Calculated properties

CdHgZn₂Te₄ (cadmium mercury zinc telluride) (#8) by Stillinger-Weber (force field) => polycrystalline shear modulus in the Voigt-Reuss-Hill approximation 18.59 GPa, Young's modulus (Voigt–Reuss–Hill average) 49.38 GPa, VRH Poisson's ratio 0.328, speed of sound (longitudinal, polycrystalline) 3.370 km/s, speed of sound (shear waves, polycrystal) 1.705 km/s, Debye characteristic temperature from elastic data 181.2 K
intermetallic WMoPt₂ (#123) by PET-OMat-S (machine-learned potential) => polycrystalline shear modulus in the Voigt-Reuss-Hill approximation 138.3 GPa, Young's modulus (Voigt–Reuss–Hill average) 354.4 GPa, stiffness matrix element C11 515.5 GPa, stiffness matrix element C12 92.23 GPa, stiffness matrix element C13 195.4 GPa, stiffness matrix element C33 435.2 GPa
Cr₂Ge₂STe₃ (#160) by SevenNet-0 (machine-learned potential) (remark: doubtful: it relaxed to a cell whose proportions differ from the given one's by over 8%) => polycrystalline shear modulus in the Voigt-Reuss-Hill approximation 20.24 GPa, Young's modulus (Voigt–Reuss–Hill average) 54.83 GPa, stiffness matrix element C11 86.82 GPa, stiffness matrix element C12 41.16 GPa, stiffness matrix element C13 55.57 GPa, stiffness matrix element C33 90.57 GPa
CaPb₄Se₄S (#87) by PET-OMat-S (machine-learned potential) => polycrystalline shear modulus in the Voigt-Reuss-Hill approximation 25.55 GPa, Young's modulus (Voigt–Reuss–Hill average) 65.07 GPa, stiffness matrix element C11 101.4 GPa, stiffness matrix element C12 27.39 GPa, stiffness matrix element C13 14.40 GPa, stiffness matrix element C33 115.2 GPa
intermetallic RhPt₂Al₂ (#164) by SevenNet-l3i5 (machine-learned potential) => polycrystalline shear modulus in the Voigt-Reuss-Hill approximation 44.66 GPa, Young's modulus (Voigt–Reuss–Hill average) 124.2 GPa, stiffness matrix element C11 265.5 GPa, stiffness matrix element C12 168.7 GPa, stiffness matrix element C13 136.4 GPa, stiffness matrix element C33 286.0 GPa
intermetallic TaNb₃Ga₄ (#8) by PET-MAD-S 1.6 (machine-learned potential) => polycrystalline shear modulus in the Voigt-Reuss-Hill approximation 72.19 GPa, Young's modulus (Voigt–Reuss–Hill average) 187.1 GPa, maximum zone-centre vibrational frequency of the computational cell 293.2 cm⁻¹, mixing energy relative to NbGa and TaGa in the Cmcm structure 0.438 meV atom⁻¹, VRH Poisson's ratio 0.296, speed of sound (longitudinal, polycrystalline) 5.174 km/s
Ba2AgAs (R-3m) by PET-MAD-S 1.6 (machine-learned potential) => polycrystalline shear modulus in the Voigt-Reuss-Hill approximation 13.15 GPa, Young's modulus (Voigt–Reuss–Hill average) 33.65 GPa, stiffness matrix element C11 48.70 GPa, stiffness matrix element C12 16.99 GPa, stiffness matrix element C13 18.58 GPa, stiffness matrix element C33 29.56 GPa
CsTlHfF₆ (cesium thallium hafnium fluoride) (#149) by PBEsol => polycrystalline shear modulus in the Voigt-Reuss-Hill approximation 5.36 GPa, Young's modulus (Voigt–Reuss–Hill average) 14.42 GPa, stiffness matrix element C11 33.58 GPa, stiffness matrix element C12 25.03 GPa, stiffness matrix element C13 10.02 GPa
MgSc₂HfO₆ (magnesium scandium hafnium oxide) (#146) by PBEsol => polycrystalline shear modulus in the Voigt-Reuss-Hill approximation 80.42 GPa, Young's modulus (Voigt–Reuss–Hill average) 208.6 GPa, stiffness matrix element C11 304.7 GPa, stiffness matrix element C12 145.4 GPa, stiffness matrix element C13 102.9 GPa
CsTlGeCl₅Br (#44) by PET-MAD-S 1.6 (machine-learned potential) => polycrystalline shear modulus in the Voigt-Reuss-Hill approximation 7.04 GPa, Young's modulus (Voigt–Reuss–Hill average) 18.22 GPa, VRH Poisson's ratio 0.294, speed of sound (longitudinal, polycrystalline) 2.392 km/s, speed of sound (shear waves, polycrystal) 1.291 km/s, Debye characteristic temperature from elastic data 139.4 K
InBr₂I (#12) by rVV10 => polycrystalline shear modulus in the Voigt-Reuss-Hill approximation 5.28 GPa, Young's modulus (Voigt–Reuss–Hill average) 14.12 GPa, VRH Poisson's ratio 0.339, speed of sound (longitudinal, polycrystalline) 2.156 km/s, speed of sound (shear waves, polycrystal) 1.065 km/s
NbRuNiAl (P4mm) by MACE-MPA-0 (machine-learned potential) => polycrystalline shear modulus in the Voigt-Reuss-Hill approximation 58.75 GPa, Young's modulus (Voigt–Reuss–Hill average) 160.1 GPa, stiffness matrix element C11 290.3 GPa, stiffness matrix element C12 123.4 GPa, stiffness matrix element C13 175.4 GPa, stiffness matrix element C33 214.7 GPa
ScInN₂ (scandium indium nitride) (#141) by PET-MAD-S 1.6+D3(BJ) (machine-learned potential) => polycrystalline shear modulus in the Voigt-Reuss-Hill approximation 123.7 GPa, Young's modulus (Voigt–Reuss–Hill average) 307.8 GPa, stiffness matrix element C11 342.0 GPa, stiffness matrix element C12 124.4 GPa, stiffness matrix element C13 136.6 GPa, stiffness matrix element C33 324.1 GPa
Mg₃Hg₅S₅Te₃ (#156) by PBEsol => polycrystalline shear modulus in the Voigt-Reuss-Hill approximation 13.52 GPa, Young's modulus (Voigt–Reuss–Hill average) 37.13 GPa, stiffness matrix element C11 69.70 GPa, stiffness matrix element C12 40.53 GPa, stiffness matrix element C13 35.84 GPa, stiffness matrix element C33 75.23 GPa
CdTl₄Sb₄S (#160) by PBEsol => polycrystalline shear modulus in the Voigt-Reuss-Hill approximation 14.17 GPa, Young's modulus (Voigt–Reuss–Hill average) 37.81 GPa, stiffness matrix element C11 60.07 GPa, stiffness matrix element C12 29.72 GPa, stiffness matrix element C13 24.84 GPa, stiffness matrix element C33 63.66 GPa
Ba₄Ra₂As₃I₃ (#2) by PBEsol => polycrystalline shear modulus in the Voigt-Reuss-Hill approximation 13.91 GPa, Young's modulus (Voigt–Reuss–Hill average) 35.41 GPa, maximum zone-centre vibrational frequency of the computational cell 133.2 cm⁻¹, mixing energy relative to Ra₂AsI and Ba₂AsI in the R3̄m structure 2.808 meV atom⁻¹, VRH Poisson's ratio 0.273, speed of sound (longitudinal, polycrystalline) 2.880 km/s
Be₂ZnCdTe₄ (beryllium zinc cadmium telluride) (#6) by PBEsol => polycrystalline shear modulus in the Voigt-Reuss-Hill approximation 26.72 GPa, Young's modulus (Voigt–Reuss–Hill average) 68.35 GPa, VRH Poisson's ratio 0.279, speed of sound (longitudinal, polycrystalline) 3.940 km/s, speed of sound (shear waves, polycrystal) 2.182 km/s
Mg₄Zn₄S₇Se (#156) by PET-OMat-S+D3(BJ) (machine-learned potential) => polycrystalline shear modulus in the Voigt-Reuss-Hill approximation 21.40 GPa, Young's modulus (Voigt–Reuss–Hill average) 57.80 GPa, stiffness matrix element C11 96.85 GPa, stiffness matrix element C12 50.83 GPa, stiffness matrix element C13 43.11 GPa, stiffness matrix element C33 113.2 GPa
AgCaScF₆ (silver calcium scandium fluoride) (#143) by PBEsol => polycrystalline shear modulus in the Voigt-Reuss-Hill approximation 37.80 GPa, Young's modulus (Voigt–Reuss–Hill average) 101.1 GPa, stiffness matrix element C11 142.0 GPa, stiffness matrix element C12 74.96 GPa, stiffness matrix element C13 85.31 GPa
Nb3C2 (C2/m) by PET-MAD-S 1.6 (machine-learned potential) => polycrystalline shear modulus in the Voigt-Reuss-Hill approximation 108.3 GPa, Young's modulus (Voigt–Reuss–Hill average) 279.0 GPa, VRH Poisson's ratio 0.287, speed of sound (longitudinal, polycrystalline) 6.912 km/s, speed of sound (shear waves, polycrystal) 3.775 km/s, Debye characteristic temperature from elastic data 530.0 K
MgZnSe₂ (magnesium zinc selenide) (#160) by PET-OMat-S (machine-learned potential) => polycrystalline shear modulus in the Voigt-Reuss-Hill approximation 20.44 GPa, Young's modulus (Voigt–Reuss–Hill average) 53.87 GPa, stiffness matrix element C11 81.54 GPa, stiffness matrix element C12 35.01 GPa, stiffness matrix element C13 30.11 GPa, stiffness matrix element C33 89.69 GPa
OsP₄ (osmium phosphide) (#20) by LDA+U => polycrystalline shear modulus in the Voigt-Reuss-Hill approximation 118.8 GPa, Young's modulus (Voigt–Reuss–Hill average) 292.1 GPa, VRH Poisson's ratio 0.229, speed of sound (longitudinal, polycrystalline) 7.050 km/s, speed of sound (shear waves, polycrystal) 4.181 km/s
PtTiCuAl3 (Pmm2) by PET-OMAD-S (machine-learned potential) => polycrystalline shear modulus in the Voigt-Reuss-Hill approximation 33.56 GPa, Young's modulus (Voigt–Reuss–Hill average) 91.50 GPa, VRH Poisson's ratio 0.363, speed of sound (longitudinal, polycrystalline) 4.939 km/s, speed of sound (shear waves, polycrystal) 2.289 km/s, Debye characteristic temperature from elastic data 300.1 K
BaLiCuSi (barium lithium copper silicide) (#160) by PET-MAD-S 1.6 (machine-learned potential) => polycrystalline shear modulus in the Voigt-Reuss-Hill approximation 23.07 GPa, Young's modulus (Voigt–Reuss–Hill average) 58.17 GPa, stiffness matrix element C11 103.5 GPa, stiffness matrix element C12 18.01 GPa, stiffness matrix element C13 19.07 GPa, stiffness matrix element C33 57.72 GPa
Si₃Ge₂Sn (#119) by PBEsol => polycrystalline shear modulus in the Voigt-Reuss-Hill approximation 45.24 GPa, Young's modulus (Voigt–Reuss–Hill average) 112.7 GPa, stiffness matrix element C11 137.9 GPa, stiffness matrix element C12 34.82 GPa, stiffness matrix element C13 50.13 GPa, stiffness matrix element C33 119.0 GPa
LaZrCu₂Sb₂ (lanthanum zirconium copper antimonide) (#164) by PBEsol => polycrystalline shear modulus in the Voigt-Reuss-Hill approximation 54.92 GPa, Young's modulus (Voigt–Reuss–Hill average) 139.1 GPa, stiffness matrix element C11 194.1 GPa, stiffness matrix element C12 73.47 GPa, stiffness matrix element C13 70.63 GPa, stiffness matrix element C33 110.5 GPa
Pr2Sn2O5S2 (I4/mmm) by MACE-MPA-0 (machine-learned potential) => polycrystalline shear modulus in the Voigt-Reuss-Hill approximation 51.07 GPa, Young's modulus (Voigt–Reuss–Hill average) 133.5 GPa, stiffness matrix element C11 185.9 GPa, stiffness matrix element C12 63.41 GPa, stiffness matrix element C13 85.92 GPa, stiffness matrix element C33 201.4 GPa
KInH₂ (potassium indium hydride) (#63) by SG4 => polycrystalline shear modulus in the Voigt-Reuss-Hill approximation 9.62 GPa, Young's modulus (Voigt–Reuss–Hill average) 23.95 GPa, maximum zone-centre vibrational frequency of the computational cell 1471 cm⁻¹, VRH Poisson's ratio 0.245, speed of sound (longitudinal, polycrystalline) 3.049 km/s, speed of sound (shear waves, polycrystal) 1.773 km/s
Mg3Pd4In2 (P-3m1) by PET-MAD-S 1.6 (machine-learned potential) => polycrystalline shear modulus in the Voigt-Reuss-Hill approximation 27.23 GPa, Young's modulus (Voigt–Reuss–Hill average) 74.49 GPa, stiffness matrix element C11 165.5 GPa, stiffness matrix element C12 71.55 GPa, stiffness matrix element C13 52.46 GPa, stiffness matrix element C33 162.6 GPa
K₂Li₄PSb (#25) by optPBE-vdW => polycrystalline shear modulus in the Voigt-Reuss-Hill approximation 12.27 GPa, Young's modulus (Voigt–Reuss–Hill average) 30.56 GPa, VRH Poisson's ratio 0.246, speed of sound (longitudinal, polycrystalline) 4.099 km/s, speed of sound (shear waves, polycrystal) 2.380 km/s
Ga₅PN₂Sb₂ (#160) by PET-OMAD-S (machine-learned potential) => polycrystalline shear modulus in the Voigt-Reuss-Hill approximation 21.50 GPa, Young's modulus (Voigt–Reuss–Hill average) 58.67 GPa, stiffness matrix element C11 89.75 GPa, stiffness matrix element C12 60.02 GPa, stiffness matrix element C13 54.21 GPa, stiffness matrix element C33 145.2 GPa
Cs₃Ga₃SbAs₂H₃ (#146) by PBE0-1/3 => polycrystalline shear modulus in the Voigt-Reuss-Hill approximation 20.99 GPa, Young's modulus (Voigt–Reuss–Hill average) 51.74 GPa, maximum zone-centre vibrational frequency of the computational cell 1668 cm⁻¹, mixing energy relative to CsGaSbH and CsGaAsH in the P3m1 structure 1.809 meV atom⁻¹, VRH Poisson's ratio 0.232, speed of sound (longitudinal, polycrystalline) 3.557 km/s